Simulation summary

monoclinic copper germanium sulfide was studied in AMSET without the carriers' screening of phonons (r2SCAN's bands fitted to HSE06's, with spin-orbit coupling), where its μe (AMSET, 600 K) equals 229 cm2/V·s, its AMSET-predicted Seebeck coefficient α at 600 K for 10¹⁹ cm⁻³ electron doping equals -202 μV K⁻¹, its electron mobility μe at 600 K along the second-highest-mobility axis (AMSET) equals 205 cm2/V·s, its polar optical phonon scattering rate of electrons in the pure crystal at 600 K equals 23.6 per ps, its fraction of electron scattering due to polar phonons in the pure crystal at 600 K equals 86 % and its electrical conductivity at an electron concentration of 10¹⁹ cm⁻³ and 600 K (AMSET) equals 205 S/cm.